First-principles data

[PBEsol+DMFT] Hf3Ti3AlIn [Pmm2]: maximum long-time d-shell magnetic moment in the paramagnetic phase = 0.239 Bohr magnetons, largest instantaneous d-electron local moment = 1.670 Bohr magnetons, quasiparticle mass enhancement = 1.172
[OFR2] Hf4Ni2AsP [P-1]: calculated band gap Eg = 0.00 eV
[PBEsol] Nb6FeRh [Pm-3], neutral Fe vacancy, 32-atom cell, from the pure elements: formation enthalpy = 3.34 eV
[HSE06] Nb3W3Mo [Cm]: electronic DOS in a window of about ±0.4 eV centered on the Fermi energy = 0.523 states/eV per atom
[r2SCAN+SOC] Pd5HgP [P4/mmm]: electronic DOS in a window of about ±0.4 eV centered on the Fermi energy = 0.385 states/eV per atom
[PET-OMAD-S (machine-learned potential)] NbMo2Pt2Si6 [Cm]: mean atomic volume = 14.2 A^3/atom
[SOGGA] NaCdSbS3 [C2/c], (110) surface plane, t_film = 8.5 Å: surface formation energy = 0.38 J/m2
[HSE06] kieserite-type H2MnSeO5, neutral missing manganese atom, calculated in a cell of 36 atoms (remark: not the ground state): calculated energy of the lowest unoccupied state relative to the highest occupied state = 1.481 eV, net μ_spin per cell = 13 Bohr magnetons, maximum local spin moment = 4.593 Bohr magnetons
[r2SCAN] Au6CuIn2 [P42/mnm], (001) surface plane, t_film = 8.0 Å: surface formation energy = 1.01 J/m2
[SCAN+rVV10] Ge2STe [P21/m], (110) surface plane, t_film = 16.4 Å: calculated band gap Eg = 0.62 eV
[r2SCAN] tungsten digermanide [I4/mmm], silver-on-tungsten substitution, 1 out of 9: length of lattice vector a = 3.345 Å, c-axis lattice parameter = 8.249 Å, average nearest-neighbor distance at the 10-coordinate dopant site = 2.786 Å, relative change in volume per atom = 2.124 %
[HSE06] L12 MnPt3 [Pm-3m], bismuth-on-manganese substitution, 1 out of 8 (remark: doubtful): electronic DOS in a window of about ±0.4 eV centered on the Fermi energy = 0.465 states/eV per atom
[PET-OMAD-S (machine-learned potential)] Rh2In2Sn [P-3m1], (10-10) surface plane, t_film = 7.7 Å: surface formation energy = 1.50 J/m2
[rMS-RPBEl] CrMn2Ni [Fm-3m], (110) surface plane, t_film = 8.0 Å (remark: doubtful): work function = 4.74 eV
[LDA] TiTaC2 [I41/amd], nitrogen-on-carbon substitution, 1 out of 16: electronic DOS in a window of about ±0.4 eV centered on the Fermi energy = 0.285 states/eV per atom
[SevenNet-l3i5 (machine-learned potential)] HfZr3 [Pmm2], neutral Hf-on-Zr antisite (site 2 of 3), 32-atom cell, Zr-rich: formation enthalpy = 0.01 eV
[PBEsol] La6AlSb2 [P-62m], (10-10) surface plane, t_film = 7.3 Å: surface formation energy = 0.97 J/m2
[r2SCAN+D3(BJ)] VSe5 [Cmcm], sheet, 1 layer: formation energy per atom = -0.33 eV atom⁻¹
[SCAN+rVV10] RbHgF2Br [P21/m], (010) surface plane, t_film = 9.7 Å: IP = 6.51 eV
[optPBE-vdW] Cs2PdCuCl6 [I4/mmm], S substituting for Cl (next to 1 Cu), 1 in 24: electronic DOS in a window of about ±0.4 eV centered on the Fermi energy = 0.367 states/eV per atom
[PBEsol] silica [P1], niobium-on-silicon substitution (site 2 of 4), Nb doping level: 5% (remark: doubtful: differences from other cells or methods may come from unequal k-meshes, smearings or other settings): maximum local spin moment = 0.429 Bohr magnetons
[LDA] Nb2Mo3S7Se3, sheet (remark: doubtful): electron affinity χ = 5.92 eV
[r2SCAN+SOC] Ti6PtSn [Pm-3], zinc-on-platinum substitution, 1 out of 4: electronic DOS in a window of about ±0.4 eV centered on the Fermi energy = 1.031 states/eV per atom
[PBEsol] Ni7AgAu4In4 [P-43m] (remark: doubtful: the cell and its end members may not have kept one structure): energy relative to the composition-weighted average of Ni2AuIn and Ag2AuIn in their Fm-3m forms = 21.08 meV atom⁻¹
[LDA] Ni3ZnC [Pm-3m], boron-on-carbon substitution, 1 out of 8: electronic DOS in a window of about ±0.4 eV centered on the Fermi energy = 0.692 states/eV per atom
[r2SCAN] CaPtPdGa2 [P4/nmm], (100) surface plane, t_film = 4.1 Å: mean nearest-neighbour (NN) spacing = 2.575 Å, geometric slab thickness excluding atomic radii = 2.627 Å, minimum atomic pair distance r_min = 2.472 Å
[rVV10] Sr2YSbO6 [R-3], (11-20) surface plane, t_film = 11.7 Å: IP = 5.85 eV
[HISS] Nb3Ru4Cu [I4/mmm]: calculated band gap Eg = 0.00 eV
[N12] Ti3Cu3S8 [R-3m]: formation energy per atom = -0.81 eV atom⁻¹
[PBEsol] Pd3As [P1], silicon-on-arsenic substitution, 1 out of 8: electronic DOS in a window of about ±0.4 eV centered on the Fermi energy = 0.439 states/eV per atom
[LDA] AgCuIn2Te4 [I-42m], (100) surface, 6.3 Å film: electron affinity χ = 4.46 eV
[r2SCAN] Ba3MgTaNbO9 [P3m1], neutral missing barium atom (site 1 of 3), calculated in a cell of 30 atoms: net μ_spin per cell = 2 Bohr magnetons, maximum local spin moment = 0.399 Bohr magnetons